crystal; symmetry; system; theory; electron affinity [eV]
Gd2Ti4O11(001) surface; #15; 2 O termination above GdTiO, from the bulk band edges; r²SCAN; 3.2
Ag3InAl2Se6; I-4; (103) surface, ending in 3 Ag over 2 Se, from the bulk band edges; HSE06; 4.2
Zn3BeS4(110) surface; #215; ZnBeS2 termination above S, from the bulk band edges; r²SCAN; 3.1
ScSiSe3; R-3; (0001) surface, ending in 3 Se over Si, from the bulk band edges; HSE06; 4.6
LiBeSb; P63mc; (11-20) surface, ending in LiBeSb over LiBeSb, from the bulk band edges; HSE06; 2.7
La3YO6(10-11) surface; #148; half a plane of Y termination above O, from the bulk band edges; r²SCAN; -0.2
Ba2ZnAsN; P21/m; (10-1) surface, ending in As over Ba, from the bulk band edges; r2SCAN+rVV10; 2.2
BiS2(110) surface; #12; Bi termination above S, from the bulk band edges; r2SCAN+rVV10; 3.8
FeAl3(101) surface; #136; half a plane of Al termination above Fe, from the bulk band edges; HSE06; 4.1
Rb2PuCl5(100) surface; #62; Cl termination above Cl and 2 Rb, from the bulk band edges; r2SCAN+rVV10; 3.6
YSnF7(10-1) surface; #14; YF2 termination above 3 F, from the bulk band edges; r²SCAN; 3.4
Sr(AsF6)F(1-10) surface; #2; F termination above F and F, from the bulk band edges; r²SCAN; 4.2
Ba2Sb3(001) surface; #14; half a plane of Ba termination above half a plane of Ba and Sb, from the bulk band edges; r2SCAN+rVV10; 1.7
AgTeO2(NO3); Pbcn; (120) surface, ending in half a plane of Ag2O4 over O, O, Te, O, N, N, O, Te, O, O, Ag2O4 and O, from the bulk band edges; r²SCAN; 3.7
C9H7BrCuN3O2(110) surface; #2; CuH termination above H, from the bulk band edges; r2SCAN+rVV10; 3.5
Ca2MgO3(10-11) surface; #164; half a plane of Ca termination above O and Ca, from the bulk band edges; HSE06; -1.3
double perovskite Ba2MgUO6(111) surface; -; half a plane of Mg termination above BaO3, from the bulk band edges; HSE06; 1.3
Ca2Hf7O16(11-23) surface; #148; 5 O termination above 3 O, from the bulk band edges; HSE06; 1.6
CaP4(001) surface; #14; half a plane of Ca termination above P, from the bulk band edges; HSE06; 2.7
Ba3BiRuIrO9(110) surface; #9; half a plane of Ba2Bi2 termination above O and 2 O, from the bulk band edges; r²SCAN; 2.7
Mg2MnTe3; Cc; (010) surface, ending in MgMnTe2 over MgMnTe2, from the bulk band edges; r2SCAN+rVV10; 3.4
BeZnSi2As4(001) surface; #82; half a plane of ZnSi termination above 2 As, from the bulk band edges; HSE06; 3.1
SrNiRuO6(021) surface; #5; 2 O termination above Ru, from the bulk band edges; r2SCAN+U; 5.5
Aurivillius-phase BaBi2Ta2O9(001) surface; #139; BaO termination above 2 O, from the bulk band edges; HSE06; 0.4